Computed values

Q: What does DFT-PBEsol give for Cr1 K1 Li1 Se4 Ti1 (#10) (remark: doubtful)?
A: The calculated electronic band gap is 0.00 eV.

Q: What does r²SCAN+rVV10 give for a substitutional Ga impurity at the In site (site 2 of 2) in In4 La5 Sr1 (#123) (1 of 16 replaced)?
A: The density of electronic states g(E) within roughly 0.4 eV on either side of the Fermi level is 0.922 states/eV per atom.

Q: What does DFT-HSE06 give for the Mo6 Ta5 W1(001) surface (#71) (6.8 Å thick) (remark: doubtful: it includes the strain energy of another functional's geometry)?
A: The surface formation energy is 3.22 J m⁻².

Q: What does DFT-HSE06 give for the Cd1 Mg1 Te3 Zn1(100) surface (#44) (8.9 Å thick)?
A: The calculated electronic band gap is 2.57 eV.

Q: What does optB88-vdW give for the Al1 Pt2 Y1(11-20) surface (#166) (4.3 Å thick) (remark: doubtful)?
A: The density of electronic states g(E) within roughly 0.2 eV on either side of the Fermi level is 0.303 states/eV per atom.

Q: What does DFT (LDA) give for Al4 Ge1 Pt1 (#123)?
A: The calculated electronic band gap is 0.00 eV.

Task: estimate the r²SCAN+D3(BJ)-ATM result for a substitutional Pt impurity at the Na site in Ag2 Bi1 Br6 Na1 (#146) (1 of 4 replaced) (remark: doubtful).
Answer: substitution energy 5.13 eV

Q: What does HSE06+D3 give for Bi2 Mg1 Te4 (#166)?
A: The calculated electronic band gap is 1.18 eV.